| Compound | Symmetry | System | Method | Remark | Result |
|---|---|---|---|---|---|
| IrCoCu₂Al₆ | No. 156 | neutral Cu_Co defect, 40 atoms per supercell | MS0 | - | density of states within about 0.4 eV of the Fermi energy 0.237 states/eV per atom |
| Pd₂B | No. 58 | Ag_Pd defect, 1/16 substitution | r2SCAN meta-GGA | - | density of states within about 0.4 eV of the Fermi energy 0.252 states/eV per atom |
| Rh6In3B2Sn2 | P-62m | neutral In-on-Sn antisite, 26-atom cell | DFT-LDA | - | density of states within about 0.4 eV of the Fermi energy 0.395 states/eV per atom |
| OsRuRh₈ | No. 10 | - | r2SCAN+rVV10+SOC | - | density of states within about 0.4 eV of the Fermi energy 1.137 states/eV per atom |
| L12 Pt₃In | No. 221 | Y_In defect, doped with 12.5% yttrium | TASK | - | density of states within about 0.4 eV of the Fermi energy 0.636 states/eV per atom |
| Mg₂Si (magnesium silicide) | No. 62 | - | r2SCAN+D4 | - | density of states within about 0.4 eV of the Fermi energy 0.162 states/eV per atom |
| Hf2Au2In | P42/mnm | Pb substituting for In, 1 in 8 | r2SCAN+SOC | - | density of states within about 0.4 eV of the Fermi energy 0.513 states/eV per atom |
| Ni₅Si | No. 12 | - | r2SCAN-L | - | density of states within about 0.4 eV of the Fermi energy 1.114 states/eV per atom; spin polarization P close to the Fermi level -26.53 %; maximum spin magnetic moment on a single atom 0.301 μB |
| MgZr₂Ti | No. 123 | - | DFT (PBEsol) | - | density of states within about 0.4 eV of the Fermi energy 0.927 states/eV per atom |
| YSc2InN | P2/m | - | optB88-vdW | - | density of states within about 0.4 eV of the Fermi energy 0.485 states/eV per atom |
| Hf5Si3 | P63/mcm | Ru substituting for Hf (8-fold site), 1 in 20 | HSE06 hybrid DFT | - | density of states within about 0.4 eV of the Fermi energy 0.417 states/eV per atom |
| MoAl5 | P6322 | In substituting for Al (site 2 of 3), 1 in 30 | DFT-LDA | - | density of states within about 0.4 eV of the Fermi energy 0.196 states/eV per atom |
| Co₃GaAl₃ | No. 166 | neutral Ga_Co defect, 28 atoms per supercell | HSE06 hybrid DFT | - | density of states within about 0.4 eV of the Fermi energy 0.262 states/eV per atom; spin polarization P close to the Fermi level 12.53 %; total spin moment ms of the cell 7.057 μB; maximum spin magnetic moment on a single atom 1.033 μB |
| FeNi₇ | No. 123 | - | r2SCAN meta-GGA | - | density of states within about 0.4 eV of the Fermi energy 0.943 states/eV per atom; spin polarization P close to the Fermi level -69.91 %; maximum spin magnetic moment on a single atom 3.157 μB |
| Ni₃CuAl₄ | No. 47 | Au_Cu defect, 1/4 substitution | LDA (VWN) | - | density of states within about 0.4 eV of the Fermi energy 0.337 states/eV per atom |
| Zr3Ti3Au2 | Pmm2 | neutral Zr-on-Au antisite (site 1 of 2), 32-atom cell | DFT (PBEsol) | - | density of states within about 0.4 eV of the Fermi energy 1.159 states/eV per atom |
| HfIrCuAl | No. 216 | Zr_Hf defect, 1/8 substitution | r2SCAN+SOC | - | density of states within about 0.4 eV of the Fermi energy 0.539 states/eV per atom |
| Ca₂Pt₃AlGe₄ | No. 115 | neutral Caᵢ defect, 30 atoms per supercell | DFT (PBEsol) | - | density of states within about 0.4 eV of the Fermi energy 0.360 states/eV per atom |
| RhNiP | No. 129 | Cu_Ni defect, 1/8 substitution | r2SCAN+rVV10 | doubtful | density of states within about 0.4 eV of the Fermi energy 0.221 states/eV per atom |
| LaSc₂NO₂ | No. 164 | - | TASK | - | density of states within about 0.4 eV of the Fermi energy 0.221 states/eV per atom |
| Mg₄Pd₂GaAl | No. 187 | In_Pd defect (next to 3 Al and 8 Mg), 1/8 substitution | r2SCAN meta-GGA | doubtful | density of states within about 0.4 eV of the Fermi energy 0.228 states/eV per atom |
| HfTi₇C₄N₄ | No. 160 | Fe_Ti defect (site 4 of 7), doped with 4.76% iron | DFT (PBEsol) | - | density of states within about 0.4 eV of the Fermi energy 0.335 states/eV per atom; spin polarization P close to the Fermi level -1.26 %; total spin moment ms of the cell 0.600 μB; maximum spin magnetic moment on a single atom 0.527 μB |
| Ti₈Sn | No. 139 | neutral V_Ti defect (next to 2 Sn and 10 Ti), 27 atoms per supercell | r2SCAN meta-GGA | - | density of states within about 0.4 eV of the Fermi energy 1.170 states/eV per atom |
| Ta8VN9 | R3m | far pair | DFT-LDA | - | density of states within about 0.4 eV of the Fermi energy 0.091 states/eV per atom |